First-principles data

RPBE//rev-vdW-DF2 predicts that the reaction MoHCp(CO)3* + H* → MoH(CO)3* + CpH* on Mo(110) (remark: only an estimate, as no saddle converged; further bonds break past the saddle) has an activation barrier from the separately adsorbed reactants of 4.03 eV.
optB88-vdW//rev-vdW-DF2 gives the reaction PhEt* + O* → cyclo[C(CHCH3)CHCHCHCHCH]* + OH* on Ru(10-11) (PhEt: ethylbenzene) (remark: the same calculation in rev-vdW-DF2 missed its lab check) an activation barrier from the separately adsorbed reactants of 1.32 eV.
optB88-vdW//rev-vdW-DF2 gives *Ir(CH$_2$CHCH$_2$)(CO)$_3$ + *O → *Ir(CH$_2$CHCH$_2$)(CO)$_2$ + *CO$_2$ on Ir(211) (remark: the same calculation in rev-vdW-DF2 missed its lab check; a lower path, on which other bonds change too, may exist; the barrier may be far too high, as the path may not begin at the reactant's lowest pose; only an estimate, as no saddle converged) an activation barrier from the separately adsorbed reactants of 1.72 eV.
rev-vdW-DF2 gives the reaction CCHCH2CCCH2CHC* + O* → CCHCH2CCCHCHC* + OH* on Rh(211) (remark: this method missed its lab check) an activation barrier from the separately adsorbed reactants of 0.94 eV.